Within r2SCAN meta-GGA, Ag2Zn2TeO6 (C2/m) (at 300 K) is found to have a lattice thermal conductivity along the a axis of 4.3 W m⁻¹ K⁻¹, a κL along b of 4.3 W m⁻¹ K⁻¹ and a c-axis lattice thermal conductivity of 7.7 W m⁻¹ K⁻¹. K2CdAu4S4 (Ibam) (at 300 K) was studied in r2SCAN meta-GGA, where its median mean free path Λ of thermal energy carriers equals 11 nm, its median speed of heat-carrying phonons equals 0.97 km s⁻¹ and its median phonon lifetime (heat-carrying modes) equals 9.7 ps. Within HSE06 + SOC, holes in KLi2As (potassium lithium arsenide) (Pmmn) is found to have a Seebeck coefficient S at T = 900 K and doping concentration 1e+18 cm⁻³ of 646 μV K⁻¹, a Seebeck coefficient S at T = 900 K and doping concentration 1e+19 cm⁻³ of 448 μV K⁻¹, a Seebeck coefficient S at T = 900 K and doping concentration 1e+20 cm⁻³ of 253 μV K⁻¹ and a Seebeck coefficient S at T = 900 K and doping concentration 1e+21 cm⁻³ of 96 μV K⁻¹. Within r2SCAN + SOC, holes in AgAsSe3F6 (C2/m) is found to have a Seebeck coefficient S at T = 900 K and doping concentration 1e+18 cm⁻³ of 789 μV K⁻¹, a Seebeck coefficient S at T = 900 K and doping concentration 1e+19 cm⁻³ of 591 μV K⁻¹, a Seebeck coefficient S at T = 900 K and doping concentration 1e+20 cm⁻³ of 393 μV K⁻¹ and a Seebeck coefficient S at T = 900 K and doping concentration 1e+21 cm⁻³ of 200 μV K⁻¹. Within r2SCAN meta-GGA, Sr5B3O9Cl (C222_1) is found to have a refractive index na (E ∥ a) of 1.725, an index of refraction for b-polarized light of 1.708 and a refractive index for polarisation parallel to the c-axis of 1.702. BaLa2ZnS5 (barium lanthanum zinc sulfide) (I4/mcm) (for T = 300 K) was studied in r2SCAN meta-GGA, where its lattice contribution to the thermal conductivity equals 1.4 W m⁻¹ K⁻¹, its lattice thermal conductivity κ_pure of isotopically pure material equals 1.4 W m⁻¹ K⁻¹, its lattice contribution to the thermal conductivity with 100 nm grains equals 1.1 W m⁻¹ K⁻¹, its lattice thermal diffusivity equals 0.87 mm²/s, its volumetric heat capacity at constant volume equals 1.59 MJ/(m³ K) and its anharmonic phonon linewidth as a percentage of phonon frequency (weighted by heat capacity) equals 3.4. Within r2SCAN meta-GGA, scheelite-type BiLiF4 is found to have a F_vib(50 K) of 45 meV per atom, a F_vib(100 K) of 42 meV per atom, a F_vib(200 K) of 28 meV per atom, a F_vib(298 K) of 5 meV per atom, a F_vib(600 K) of -107 meV per atom and a F_vib(1000 K) of -314 meV per atom. Within r2SCAN meta-GGA, Ta6Ba3Si4O26 (P-62m) (remark: without LO-TO splitting) is found to have a highest-frequency Γ mode without LO–TO splitting of 1197 cm^-1. AlCuP2Se6 (R3) was studied in r2SCAN meta-GGA, where its powder SHG coefficient equals 24.4 pm/V, its largest nonlinear optical coefficient d with fundamental and second harmonic polarised in the same direction equals 35.5 pm/V and its nonlinear optical Miller delta δM equals 0.073 pm/V. Within r2SCAN meta-GGA, the Ca-Cu-In compound CaCuIn2 (Cmcm) is found to have a mean vibrational wavenumber of the Ca sublattice of 156 cm^-1, a mean vibrational wavenumber of the Cu sublattice of 129 cm^-1 and a mean vibrational wavenumber of the In sublattice of 102 cm^-1. Within r2SCAN+rVV10, Mg3In2S6 (magnesium indium sulfide) (R3) (for T = 600 K) is found to have a cubic-to-harmonic force ratio in percent at classical thermal displacements of 29, a 100 × τ_4ph⁻¹/τ_total⁻¹ for heat-carrying modes of 15 and a 100 × κC/(κP + κC) of 10. Within r2SCAN+U, Ta2VO6 (tantalum vanadium oxide) (C2/m) (for T = 600 K) is found to have a lattice contribution to the thermal conductivity of 2.8 W m⁻¹ K⁻¹, a lattice thermal conductivity κ_pure of isotopically pure material of 2.8 W m⁻¹ K⁻¹, a lattice contribution to the thermal conductivity with 100 nm grains of 2.3 W m⁻¹ K⁻¹, a lattice thermal diffusivity of 0.93 mm²/s, a volumetric heat capacity at constant volume of 3.03 MJ/(m³ K) and an anharmonic phonon linewidth as a percentage of phonon frequency (weighted by heat capacity) of 6.9. Ca2MgO3 (calcium magnesium oxide) (P-3m1) (for T = 600 K) was studied in r2SCAN meta-GGA, where its cubic-to-harmonic force ratio in percent at classical thermal displacements equals 19, its 100 × τ_4ph⁻¹/τ_total⁻¹ for heat-carrying modes equals 21 and its 100 × κC/(κP + κC) equals 11. BaGdFe2O5 (barium gadolinium iron oxide) (Pmma) was studied in r2SCAN+U, where its F_vib(50 K) equals 53 meV per atom, its F_vib(100 K) equals 51 meV per atom, its F_vib(200 K) equals 38 meV per atom, its F_vib(298 K) equals 17 meV per atom, its F_vib(600 K) equals -85 meV per atom and its F_vib(1000 K) equals -279 meV per atom. Holes in BaCaAl4O8 (Imm2) was studied in HSE06 + SOC (remark: The holes are so heavy that they may hop rather than move in bands, which the calculation assumes), where its Seebeck coefficient S at T = 600 K and doping concentration 1e+18 cm⁻³ equals 810 μV K⁻¹, its Seebeck coefficient S at T = 600 K and doping concentration 1e+19 cm⁻³ equals 612 μV K⁻¹, its Seebeck coefficient S at T = 600 K and doping concentration 1e+20 cm⁻³ equals 414 μV K⁻¹ and its Seebeck coefficient S at T = 600 K and doping concentration 1e+21 cm⁻³ equals 217 μV K⁻¹. Within r2SCAN + SOC, MgB7 (magnesium boride) (Imma) is found to have a thermoelectric power of the undoped crystal parallel to the a axis at 900 K of -252 μV K⁻¹, an intrinsic Seebeck coefficient along the b axis at 900 K of -473 μV K⁻¹ and a thermoelectric power of the undoped crystal parallel to the c axis at 900 K of -42 μV K⁻¹. Within r2SCAN meta-GGA, Cs2KFeC6N6 (P2_1/c) (remark: without LO-TO splitting) is found to have a highest-frequency Γ mode without LO–TO splitting of 2181 cm^-1. Within r2SCAN+rVV10, NaDySe2 (sodium dysprosium selenide) (R-3m) (for T = 300 K) is found to have a lattice thermal conductivity along the a axis of 4.8 W m⁻¹ K⁻¹, a κL along b of 4.8 W m⁻¹ K⁻¹ and a c-axis lattice thermal conductivity of 1.7 W m⁻¹ K⁻¹. Rh2(SeO3)3 (P63/m) was studied in HSE06 hybrid DFT, where its electronic part of the relative permittivity (εel) equals 4.51, its refractive index (RI) equals 2.12, its refractive index anisotropy (Δn) equals 0.288, its sub-gap reflectivity R equals 0.130 and its αe equals 25.7 Å³ per formula unit. Sr2Ba2As2O (I4/mmm) was studied in r2SCAN+rVV10, where its mean vibrational wavenumber of the Ba sublattice equals 75 cm^-1, its mean vibrational wavenumber of the Sr sublattice equals 125 cm^-1, its mean vibrational wavenumber of the As sublattice equals 113 cm^-1 and its mean vibrational wavenumber of the O sublattice equals 302 cm^-1. Experimentally, Na2PtF6 (P321) has a refractive index of 1.469 (single crystal, middle principal value). Na2PtF6 (sodium platinum fluoride) (P321) was studied in r2SCAN meta-GGA, where its no equals 1.479 and its refractive index for polarisation parallel to the c-axis equals 1.451. Within r2SCAN meta-GGA, the Y-Cu-In compound Y2Cu2In (P4/mbm) is found to have an intraband plasma frequency Ωp of 4.0 eV, an rms electron speed at EF of 0.39 ×10⁶ m/s, an electron–phonon coupling-weighted log-average phonon energy ħω_log of 12 meV, an Allen–Dynes root-mean-square phonon frequency ω2 of 14 meV, a λ⟨(ħω)²⟩ of 110 meV² and a phonon energy at 50% of the integrated e-ph coupling strength λ of 12 meV. LiGaRh4O8 (lithium gallium rhodium oxide) (F-43m) was studied in r2SCAN meta-GGA, where its V/N equals 10.9 A^3/atom. Holes in BaCa2Si3O9 (P-1) was studied in r2SCAN + SOC, where its Seebeck coefficient S at T = 300 K and doping concentration 1e+18 cm⁻³ equals 732 μV K⁻¹, its Seebeck coefficient S at T = 300 K and doping concentration 1e+19 cm⁻³ equals 533 μV K⁻¹, its Seebeck coefficient S at T = 300 K and doping concentration 1e+20 cm⁻³ equals 333 μV K⁻¹ and its Seebeck coefficient S at T = 300 K and doping concentration 1e+21 cm⁻³ equals 122 μV K⁻¹.